r2SCAN+rVV10 gives amorphous lanthanum silicon tellurium oxide (Si/(La+Si+Te) = 0.33, Te/(La+Si+Te) = 0.07) (remark: a learned potential made the glass) a density ρ of 5.165 g/cm³, an E-modulus of 73.6 GPa, an average coordination number of the cations of 5.84, a bond length (mean) of 2.286 angstrom and a formation energy of -3.35 eV per atom.

r2SCAN+rVV10 gives amorphous aluminum strontium oxide (Sr/(Al+Sr) = 0.5) (remark: a learned potential made the glass) a density ρ of 3.792 g/cm³, an E-modulus of 77.5 GPa, an average coordination number of the cations of 5.21, a bond length (mean) of 2.262 angstrom and a formation energy of -3.22 eV per atom.

r2SCAN+rVV10 predicts that a-AlSiCaON (24.8 at.% Al, 9.9 at.% Si, 6.6 at.% Ca, 48.7 at.% O and 10 at.% N) (remark: a learned potential made the glass) has a density ρ of 2.968 g/cm³, an E-modulus of 129 GPa, an average coordination number of the cations of 4.58, a bond length (mean) of 1.915 angstrom and a formation energy of -2.84 eV per atom.

r2SCAN+rVV10 gives a-Se-Ge-As (17 at.% Ge and 14 at.% As, balance Se) (remark: a learned potential made the glass) a density ρ of 4.219 g/cm³, an E-modulus of 15.1 GPa, an average coordination number of 2.48, a bond length (mean) of 2.395 angstrom and a formation energy of -0.113 eV per atom.